{"formula": "orthorhombic SrBaAl2", "sg": "No. 38", "xc": "r2SCAN meta-GGA", "calculated band gap [eV]": 0.0}
{"formula": "monoclinic LiAg2Ga3O6", "sg": "No. 12", "xc": "HSE06 hybrid DFT", "calculated band gap [eV]": 2.5}
{"formula": "orthorhombic TiVGaAl", "sg": "No. 47", "xc": "HSE06 hybrid DFT", "density of states within about 0.2 eV of the Fermi level [states/eV per atom]": 0.420, "mean Fermi velocity [10⁵ m/s]": 5.406, "shear modulus (Hill average) [GPa]": 77.28, "Young's modulus (Hill average) [GPa]": 195.8, "Poisson's ratio (Hill average)": 0.267, "longitudinal speed of sound in a polycrystal [km/s]": 6.641}
{"formula": "SrCaAgBi", "sg": "F-43m", "xc": "r2SCAN meta-GGA", "volume [Å³/atom]": 30}
{"formula": "Sc2Co3Al", "sg": "R-3m", "xc": "AM05", "density of states within about 0.2 eV of the Fermi level [states/eV per atom]": 1.187}
{"formula": "tetragonal Hf2Zr2CN3", "sg": "No. 99", "xc": "DFT (PBEsol)", "lowest optical phonon at the zone centre (negative if imaginary) [cm⁻¹]": 115.6, "resistivity from phonons at 300 K (in the basal plane) [μΩ cm]": 14.08, "resistivity from phonons at 300 K (along c) [μΩ cm]": 20.75, "electron-phonon coupling constant λ": 0.629, "electrons' mean free path at 300 K [nm]": 6.007}
{"formula": "orthorhombic Zn4SSe2Te", "sg": "No. 25", "xc": "r2SCAN+D3(BJ)-ATM", "mean electronic relative permittivity": 6.588, "long-wavelength refractive index (mean over directions)": 2.567}
{"formula": "NbMoSeTe3", "sg": "P3m1", "case": "-3% biaxial strain in the (0001) plane", "xc": "r2SCAN+rVV10", "remark": "doubtful: two programs disagree under rVV10", "density of states within about 0.2 eV of the Fermi level [states/eV per atom]": 0.307}
{"formula": "monoclinic KInSiGeO6", "sg": "No. 5", "xc": "DFT-LDA", "volume [Å³/atom]": 13}
{"formula": "Rb2AuBi", "sg": "Cmcm", "xc": "DFT (PBEsol)", "remark": "doubtful", "hole mass (harmonic mean over directions) [m_e]": 1.173}
{"formula": "orthorhombic Mn2FeNi", "sg": "No. 25", "case": "at 6 gigapascals", "xc": "MACE-MPA-0 (machine-learned potential)", "remark": "without LO-TO splitting", "highest zone-center phonon frequency [cm-1]": 271}
{"formula": "H2HgF4", "sg": "C2/m", "xc": "rVV10", "shear modulus (Hill average) [GPa]": 10.36, "Young's modulus (Hill average) [GPa]": 27.18, "Poisson's ratio (Hill average)": 0.311}
{"formula": "cubic LiScIrAs", "sg": "No. 216", "case": "same cell size and shape as LiScIrSb", "xc": "r2SCAN meta-GGA", "mean distance to the nearest neighbour [Å]": 2.780, "mean distance from the As site to its 8 nearest neighbours [Å]": 2.780}
{"formula": "wurtzite AlN", "sg": "P63mc", "case": "-0.5% uniaxial strain along [0001]", "xc": "r2SCAN meta-GGA", "lattice constant a [Å]": 3.110, "lattice constant c [Å]": 4.954, "density [g/cm³]": 3.281, "mean distance to the nearest neighbour [Å]": 1.887, "shortest distance from N to its first shell of neighbours [Å]": 1.887, "longest distance from N to its first shell of neighbours [Å]": 1.896, "experiment": "unstrained AlN (P63mc): a = 3.112, c = 4.982 Å (300 K); unstrained AlN (hexagonal, P63mc): density = 3.26 g/cm³ (theoretical)"}
{"formula": "trigonal RaCd2As2", "sg": "No. 164", "xc": "DFT (PBEsol)", "lowest optical phonon at the zone centre (negative if imaginary) [cm⁻¹]": 53.01}
{"formula": "hexagonal TiSe", "sg": "No. 194", "xc": "PBEsol+SOC", "density of states within about 0.4 eV of the Fermi level [states/eV per atom]": 0.606}
{"formula": "tetragonal K2Mg2PSb", "sg": "No. 99", "xc": "GW (G0W0 from HSE06)", "calculated band gap [eV]": 2.4}
{"formula": "tetragonal LiBrF4", "sg": "No. 82", "xc": "DFT (PBEsol)", "calculated smallest direct gap [eV]": 3.493}
{"formula": "Cd5ZnS4Se2", "sg": "Pmm2", "xc": "r2SCAN meta-GGA", "hole mass (harmonic mean over directions) [m_e]": 0.334}
{"formula": "Mg4Hg2Se2TeS3", "sg": "C2", "xc": "SCAN+rVV10", "calculated smallest direct gap [eV]": 1.549}
{"formula": "NiAs-type MgTe", "case": "(0001) plane strained biaxially by +1.5%, remaining dimensions unchanged", "xc": "evGW0@r2SCAN", "calculated band gap [eV]": 1.9, "experiment": "unstrained MgTe (phase not stated): band gap = 3.49 eV"}
{"formula": "tetragonal Ti2NbMg", "sg": "No. 123", "xc": "DFT (PBEsol)", "elastic Debye temperature [K]": 326.7}
{"formula": "orthorhombic Mn2Fe2HfZrSi4", "sg": "No. 21", "case": "+5.4% shear, axes [010] and [001]", "xc": "DFT (PBEsol)", "density of states within about 0.2 eV of the Fermi level [states/eV per atom]": 0.604, "spin polarisation near the Fermi level [%]": -30.03, "largest spin moment on one atom [μB]": 1.895, "energy relative to the unstrained cell [meV/atom]": 12.11, "shear stress [GPa]": 5.368}
{"formula": "orthorhombic LaYRhNi", "sg": "No. 38", "xc": "r2SCAN meta-GGA", "volume [Å³/atom]": 22}